DFT results

Q: What does MACE-MPA-0 (machine-learned potential) give for trigonal RuCoRh (P3m1) (remark: without LO-TO splitting)?
A: The highest Γ-point phonon frequency is 238 cm^-1.

Task: estimate the DFT-r2SCAN result for a sheet of WReS4 (+2% uniaxial strain in its plane, at right angles to a shortest lattice vector).
Answer: work function Φ 4.55 eV

Task: estimate the GFN1-xTB (tight binding) result for W4SSe7 (Cm) (+3% uniaxial strain along [100]).
Answer: cell volume per atom 19.0 Å³ per atom

Task: estimate the WC result for Cs2SnI6 (Fm-3m) (-3% biaxial strain in the (001) plane) (remark: without LO-TO splitting).
Answer: highest Γ-point phonon frequency 170 cm^-1

Q: What does optB86b-vdW give for hexagonal Au2In (P6_3/mmc)?
A: The calculated VBM–CBM gap is 0.00 eV.

Q: What does DFT-PBE give for orthorhombic CaPbSn2O6 (Pmm2)?
A: The conduction-band effective mass is 0.25 m0.

Task: estimate the GW (G₀W₀@PBE) result for monoclinic SnPtS4 (C2/m) (under biaxial strain of -1.5% in the (001) plane).
Answer: calculated VBM–CBM gap 1.36 eV

Task: estimate the DFT-PBE result for tetragonal GeBiInSe4 (I-4m2) (at 2 GPa) (remark: doubtful).
Answer: density of states within about 0.2 eV of the Fermi energy 0.129 states/eV per atom

Q: What does DFT-PBE give for rhombohedral ordered CdSe0.5Te0.5 (R3m) (under biaxial strain of -1.5% in the (0001) plane)?
A: The strain perpendicular to the (0001) plane is 1.214 %.

Task: estimate the HSE06@PBE result for monoclinic ordered Ge0.125Si0.875 (C2/m).
Answer: calculated smallest valence-to-conduction band gap at the same k-point 1.188 eV

Task: estimate the DFT-PBE result for monoclinic Al8C3Si3 (Cm) (under biaxial strain of +1% in the (001) plane).
Answer: density of states within about 0.4 eV of the Fermi energy 0.189 states/eV per atom and mean in-plane stress (negative in compression) 1.865 GPa

Q: What does DFT (LDA) give for a 2D slab of MoSSe (ε_biax = +4.8% in plane)?
A: The calculated smallest valence-to-conduction band gap at the same k-point is 1.225 eV.